Task: estimate the r2SCAN+U result for Mn2I3Cl in C2.
Answer: formation energy -1.00 eV/atom

Task: estimate the r2SCANh result for Rb2NaOsO6 in Fmm2, No. 42.
Answer: formation energy -1.37 eV/atom